Calculated properties

monoclinic zirconium(IV) oxide, yttrium–hydrogen complex (Y_Zr–H_i), charge +1, spin 1/2, about C1 symmetry, nucleus: Zr with 7 O at 2.06 to 2.31 Å, 2.13 Å from the atom with the most spin by PBEsol on HSE06 geometries (remark: a lower, rearranged state exists; the isotropic part is numerically unsure by about 3 MHz; the isotropic part lacks core polarization) => a_iso(⁹¹Zr) 5.74 MHz